Simulation summary

Crystal; Space group; System; Functional; Seebeck coefficient S at 300 K and zero doping [uV/K]
Cu2ZnGeTe4; I-4; temperature: 300; a constant relaxation time in r2SCAN with spin-orbit coupling; -37
hexagonal SrB2C6; P6/mmm, No. 191; temperature: 300; a constant relaxation time in r2SCAN with spin-orbit coupling; 2